Simulation summary

According to DFT-r2SCAN, GeSSc4Te2 (P2/m) has a shortest Sc–Ge distance of 2.66 Å, a shortest Sc–S distance of 2.66 Å and a shortest Sc–Te distance of 2.96 Å.
According to DFT-r2SCAN, Ba2CaZn (P4/mmm) has a reflectivity for light of wavelength 450 nm of 54 %, a reflectivity for light of wavelength 550 nm of 55 %, a reflectivity for light of wavelength 633 nm of 65 % and a reflectivity for light of wavelength 650 nm of 66 %.
At the DFT-r2SCAN level, Au5MnZn4 (P4/mmm) shows a computed Eg (with SOC) of 0.00 eV.
According to DFT-r2SCAN, V3Cr13 (Amm2) has an average QTAIM atomic volume of V of 11.8 Å^3 and an average QTAIM atomic volume of Cr of 13.2 Å^3.
According to DFT-r2SCAN, BiMg2O6Tl (R3) has an average electron effective mass of 0.32 m_0.
At the DFT-r2SCAN level, Cu7Mg6 (R-3m) shows an absorption cross section per particle volume (C_abs/V) for a small sphere immersed in water, 400 to 700 nm of 17 μm²/μm³ and an absorption cross section per particle volume (C_abs/V) for a small sphere immersed in water, 700 to 1350 nm of 2.5 μm²/μm³.
At the DFT-r2SCAN level, OSc2 (I4_1/amd) shows a bulk modulus K of 121 GPa.
According to DFT-HSE06, SSe3Si2 (Cm) has a computed direct gap Eg^dir of 3.15 eV and a computed Eg (with SOC) of 2.89 eV.
According to DFT-r2SCAN, Au5Ba2Ge2 (P4/mmm) has a ρλ figure of merit along the worst transport axis of 47.7 ×10⁻¹⁶ Ω m².
According to DFT-r2SCAN, AgCu6 (Immm) has an ε2 at 3 eV excluding the intraband (Drude) term of 6.3 and an ε2 at 5 eV excluding the intraband (Drude) term of 6.1.
According to DFT-r2SCAN, YDS (Y2Si2O7) (P2_1/m) has a C44 of 68.9 GPa, a C55 of 51.1 GPa, a C66 of 102 GPa, a C15 of -15.3 GPa, a C25 of -21.6 GPa and a C35 of 7.5 GPa.
According to DFT-r2SCAN, In3PdPt2Zr3 (P-62m) has a real part of the dielectric constant at a wavelength of 633 nm of 8.6 and an imaginary relative permittivity (2nk) at 633 nm of 32.
According to DFT-HSE06, CuNd2S5Sc (Cmc2_1) (remark: 4f levels left out) has a computed direct gap Eg^dir of 1.07 eV.
At the r2SCAN+rVV10 shifted to the HSE06 gap level, Na2TlPbCl6 (R3) shows a refractive index n (λ → ∞) of 2.19, a high-frequency dielectric constant of 4.82, a n at 589 nm of 1.66, a birefringence in the long-wavelength limit of 0.123, a birefringence at a wavelength of 589 nm of 0.108 and a direct absorption onset at α = 1 μm⁻¹ of 0.92 eV.
At the DFT-HSE06 level, BaNa3O8 (I4/mmm) shows a size of the largest magnetic moment inside any oxygen atomic sphere of 0.26 Bohr magnetons.
At the r2SCAN+rVV10 level, FrK2Sb (Fm-3m) shows an average electron effective mass of 0.15 m_0.
According to r2SCAN+rVV10 shifted to the HSE06 gap, lithium hydrogen carbonate (LiHCO3) (P-1) has a refractive index n (λ → ∞) of 1.52, a high-frequency dielectric constant of 2.33, a n at 589 nm of 1.54, a birefringence in the long-wavelength limit of 0.240, a birefringence at a wavelength of 589 nm of 0.249 and an Abbe number Vd of 74.
At the DFT-r2SCAN level, CuGa4PdSr2 (Amm2) shows an absorption cross section per particle volume (C_abs/V) for a small sphere immersed in water, 400 to 700 nm of 22 μm²/μm³ and an absorption cross section per particle volume (C_abs/V) for a small sphere immersed in water, 700 to 1350 nm of 5.9 μm²/μm³.
At the r2SCAN+U level, F6Fe2Mn (P4_2/mnm) shows a DOS effective mass md* of the conduction band of 0.53 m_0, an effective conduction band density of states (300 K) of 9.6e+18 per cm³, a gap to the next-higher conduction band in the same spin channel of 0.62 eV, an effective mass of a hole (m*h) of 18 m_0, a density of states effective mass of holes of 14 m_0 and an effective density of states at the valence band edge at 300 K of 1.3e+21 per cm³.
According to r2SCAN+U, O6Ta2Ti (C2/m) has a Ti 3d electron count per atom (filled states) of 2.1, an occupied Ti 3d band centre relative to the VBM of -4.10 eV, a Ta 5d electron count per atom (filled states) of 2.5, an occupied Ta 5d band centre relative to the VBM of -6.48 eV, an O 2p electron count per atom (filled states) of 4.9 and an occupied O 2p band centre relative to the VBM of -6.04 eV.
According to DFT-HSE06, Br3InSn (R-3) has a computed band gap Eg of 2.94 eV.
According to r2SCAN shifted to the HSE06 gap, B2BaS4 (P2_1/c) has a RI at 589 nm (vibration direction 55° from a) of 2.26, a n(589 nm) at 35° from c of 2.29 and a refractive index for 589 nm light polarised parallel to the b-axis of 2.32.
At the r2SCAN+rVV10 level, BaSb2Te4 (Cmcm) shows a valence-band separation Ev1 − Ev2 of 0.15 eV.
At the r2SCAN+U level, Ca2CuO8Rh3 (Cm) shows a shortest Cu–O distance of 1.89 Å, a shortest Rh–O distance of 1.99 Å and a shortest Ca–O distance of 2.21 Å.
At the DFT-r2SCAN level, Cu2K3O4 (Cmcm) shows a linear pressure coefficient of Eg of -12.9 meV/GPa, a computed hydrostatic deformation potential of the gap (dE_g/dlnV) of 0.57 eV, a computed rate of change of the minimum vertical gap with the natural logarithm of volume of 0.78 eV, a relative change in magnetic moment per unit volumetric strain, (dM/M)/(dV/V) of 0.06 and a bulk modulus of 44.4 GPa.
According to DFT-r2SCAN, La3Cu2Zn2Si4 (Immm) has a C11 of 184 GPa, a C12 of 44.5 GPa, a C13 of 58.2 GPa, a C22 of 142 GPa, a C23 of 62.7 GPa and a C33 of 166 GPa.
At the DFT-r2SCAN level, CuLaSn (F-43m) shows an average QTAIM atomic volume of La of 23.3 Å^3, an average QTAIM atomic volume of Cu of 19.1 Å^3 and an average QTAIM atomic volume of Sn of 33.8 Å^3.
At the DFT-r2SCAN level, B2Co2RhY (Cmmm) shows a B 2p electron count per atom (filled states) of 2.6 and an occupied B 2p band center relative to the Fermi level of -4.10 eV.
At the DFT-r2SCAN level, ScTaTi2 (P4/mmm) shows a ΔHf of 0.10 eV/atom.
According to DFT-HSE06, Br6CaKTi (C2/c) has a computed direct gap Eg^dir of 2.67 eV.
At the r2SCAN + SOC level, BiMgRuO6 (P-31c) shows a magnetocrystalline anisotropy coefficient of 1.92 MJ/m³ and a magnetic anisotropy energy (MAE) of 1.3 meV per magnetic atom.
According to DFT-HSE06, Ra2CmTaO6 (Fm-3m) has a computed direct gap Eg^dir of 4.11 eV and a computed Eg (with SOC) of 3.53 eV.